| formula | symmetry | case | functional | remark | result |
|---|---|---|---|---|---|
| 1L MgCl₂ on 1L SnS₂ with parallel alignment and AbC-AbC stacking order | - | sites labeled bottom to top, uppercase for anions and lowercase for cations, strained to the same lattice parameter | r2SCAN+rVV10 | not checked against measurements | VBM energy at 0.28 of the Γ→M path referenced to the vacuum level above -6.996 eV; layer-resolved VBM weight (layer 1, numbered bottom to top) 100 %; layer-resolved VBM weight (layer 2, numbered bottom to top) 0.00 %; conduction band minimum at M relative to the top vacuum level -5.044 eV; wavefunction weight on layer 1 from the bottom at the conduction band edge Ec 99 %; wavefunction weight on layer 2 from the bottom at the conduction band edge Ec 1 % |
| alpha-cristobalite SiO₂ (101) surface carrying 4.9 × 10¹⁴ single silanols/cm² | - | band of the O-H stretch of weakly hydrogen-bonded OH bonded to Si (the higher in wavenumber of 2 such; one mode per cell) at the reacting site before the step O-HfBr3* + NH3 → O-HfBr2(NH2)* + HBr (earlier: HfBr4 binds at O-H and loses Br as HBr), cell area 1.6 nm² | rev-vdW-DF2 | not checked against measurements | per-cell infrared absorption intensity for light polarized normal to the surface 1.9 km/mol |
| CH₃CH₂O adsorbed on the Mo(110) surface with 2.3 preadsorbed Cp ligands per nm² | - | surface cell area 1.75 nm² | r2SCAN+rVV10//rev-vdW-DF2 | the same calculation in rev-vdW-DF2 missed its lab check on clean surfaces; the clean surface's cell may differ in width | adsorption energy penalty vs. the clean surface (positive = weaker binding) 0.21 eV |
| free-standing (1̄11) slab of monoclinic (P21/c) ZrO₂ with 6 cation layers | - | Be-doped in the first subsurface cation layer, 1 Be on Zr sites and 1 oxygen vacancy per 44 Å², unpassivated | r2SCAN on r2SCAN+rVV10 geometries | not checked against measurements; includes a lasting rearrangement of the host; includes a move of the O vacancy to the surface | solution energy per Be from wurtzite-type (B4) BeO, precipitating monoclinic ZrO₂ 2.408 eV per Be; Δ(E_vac,near − E_vac,far) on doping (faces near to and far from the dopants) -0.27 eV |
| reaction 31 Ni(acac)2(g) + 12 SiHCl3(g) + 43 H2(g) → Ni31Si12(s) + 62 CH2CCHCCH(g) + 36 HCl(g) + 124 H2O(g) | - | acac: acetylacetonate | ωB97M-V with measured sublimation enthalpies and rev-vdW-DF2's formation energy of the solid | this method missed its lab check | enthalpy change of the reaction at 298 K 214.89 eV |
| c-BN | - | Mn_{B}, charge +1, spin 1/2, about D2d symmetry, nucleus: N with 3 B at 1.55 to 1.57 Å and 1 Mn at 1.75 Å, 1.75 Å from the atom with the most spin, mean of 4 alike | PBEsol on HSE06 geometries | not a gapped ground state in this method; the sign means little, as η is near 1 | ¹⁴N nuclear quadrupole coupling constant -0.13 MHz |
| 4H-SiC | - | Sc_{Si}–V_{C}, 4H polytype, charge +1, on the C site with 4 Si at 1.88 to 1.90 Å and the Si site with 4 C at 1.88 to 1.89 Å, atom: C with 3 Si at 1.84 to 1.85 Å and 1 Sc at 2.17 Å, 2.2 Å from the defect | HSE06 ΔSCF on r2SCAN geometries | such values missed their lab check | C 1s XPS chemical shift vs. the equivalent site in the defect-free crystal -0.57 eV; C 1s core-level shift with respect to the site-averaged pristine bulk value -0.55 eV |
| amorphous In-Ga oxide (In:Ga = 1:5) | - | In atom (bonded to 6 O; 2.36 Å from the defect) at an O vacancy (charge +2; the missing O was bonded to 1 In and 2 Ga; nearest metals Ga at 2.1 Å, Ga at 2.3 Å, In at 2.4 Å, Ga at 3.1 Å and Ga at 3.2 Å) | LAK on r2SCAN geometries | such values missed their lab check, which had only other elements; a learned potential made the glass; includes a lasting rearrangement of the glass | indium-115 quadrupolar coupling C_Q 284 MHz |
| a-In–Ga–Zn–O with cation ratio In:Ga:Zn = 1:3:2 | - | O atom (bonded to 1 In, 1 Ga and 2 Zn; 3.75 Å from the defect) at an O vacancy with one H 2.6 Å away (charge -1; as H on metal; the missing O was bonded to 1 Ga and 3 Zn; the metals nearest to the vacant site are Ga at 1.5 Å, Zn at 1.7 Å, Zn at 1.8 Å, Zn at 3.0 Å and Ga at 3.3 Å) | r2SCAN | not checked against measurements; a learned potential made the glass; metals trap two of the electrons, and in HSE06 such forms are almost never as stable as charge +1; without the cell's charged background, about 0.2 eV higher per unit of positive charge; with the core hole its sign may differ | initial-state contribution to the O 1s binding energy shift from the average over O atoms in the defect-free film 0.14 eV; initial-state oxygen 1s core-electron binding energy minus that of the same atom without the defect 0.09 eV |
| V2N | P-31m | Pd migration by the vacancy mechanism, on V's site, paired with a vacancy of V | optB86b-vdW on r2SCAN geometries | the same calculation in r2SCAN missed its lab check | Q at fixed vacancy concentration 2.22 eV |
| zircon-type HfSiO₄ | - | Al_{Si}–F_{O}, spin-1/2 center with charge -1, near-Cs symmetry | DD-PBE0 on HSE06 geometries | this charge is never the stable one | combined contribution of all aluminum atoms to the net spin magnetisation 0.00 electrons; combined contribution of all fluorine atoms to the net spin magnetisation 0.05 electrons; combined contribution of all hafnium atoms to the net spin magnetisation 0.70 electrons; combined contribution of all oxygen atoms to the net spin magnetisation 0.22 electrons; combined contribution of all silicon atoms to the net spin magnetisation 0.03 electrons |
| the first transition state in the aqueous cleavage of the Ge-O bond of Ge(OH)3-OGe(OH)3 (a cluster model of GeO2) by acid hydrolysis with H3O⁺ | - | 6 further explicit waters, etchant at 1 mol/L, associative path; at this point: Ge-O forms | B3LYP-D4/C-PCM | - | interatomic distance r(Ge-O) for the bond to the departing group 1.772 Å; magnitude of the imaginary wavenumber 71 1/cm; incipient Ge–O bond length 2.549 Å; angle θ between the incipient bond and the bond to the leaving group (LG) 83 deg |